Crystal	Case	Theory	Remark	Result
InGaZnO₄ in a low-density amorphous state at 5.24 g/cm³	Ga atom (bonded to 4 O at 1.77 to 1.94 Å), no defects, quench #7	LAK on r2SCAN geometries	such values missed their lab check; a learned potential made the glass	gallium-71 quadrupolar coupling C_Q -27.7 MHz
amorphous-phase Ga₂O₃	Ga atom (bonded to 4 O at 1.81 to 1.86 Å) (the lower in coupling of 2 such), no defects, quench #4	r2SCAN with semicore states	such values missed their lab check; a learned potential made the glass	gallium-71 quadrupolar coupling C_Q 8.1 MHz
amorphous In-Ga-Zn-O (In:Ga:Zn = 1:3:2)	Ga atom (bonded to 4 O; 3.06 Å from the defect) at an O vacancy holding two H (charge +2; as one H on metal and a hydroxyl; the missing O was bonded to 2 Ga and 1 Zn; nearest metals Ga at 1.7 Å, Zn at 1.9 Å, Ga at 2.5 Å, Ga at 3.1 Å and In at 3.5 Å)	HSE06 on r2SCAN geometries	such values missed their lab check; a learned potential made the glass	gallium-71 quadrupolar coupling C_Q 13.2 MHz
amorphous In-Ga oxide (In:Ga = 1:2)	Ga atom (bonded to 4 O; 2.40 Å from the defect) at an O vacancy (charge +2; the missing O was bonded to 2 In and 2 Ga; nearest metals In at 2.1 Å, Ga at 2.4 Å, Ga at 2.5 Å, In at 2.5 Å and Ga at 3.6 Å)	DFT-r2SCAN	such values missed their lab check; a learned potential made the glass	gallium-71 quadrupolar coupling C_Q 32.4 MHz; EFG tensor asymmetry 0.68
indium gallium oxide (amorphous, 1 In per 1 Ga)	Ga atom (bonded to 5 O; 3.93 Å from the defect) at interstitial H (charge -1; as a hydroxyl; nearest metals Ga at 2.4 Å, In at 2.6 Å, In at 2.7 Å, Ga at 2.8 Å and Ga at 2.9 Å)	HSE06 on r2SCAN geometries	such values missed their lab check; a learned potential made the glass; the structure isn't a minimum in HSE06; metals trap two of the electrons, and in HSE06 such forms are almost never as stable as charge +1; includes a lasting rearrangement of the glass	gallium-71 quadrupolar coupling C_Q -11.7 MHz
gallium zinc oxide (amorphous, 5 Ga per 1 Zn)	Ga atom (bonded to 5 O at 1.84 to 2.25 Å), no defects, quench #1	DFT-r2SCAN	such values missed their lab check; a learned potential made the glass	gallium-71 quadrupolar coupling C_Q 17.0 MHz; EFG tensor asymmetry 0.36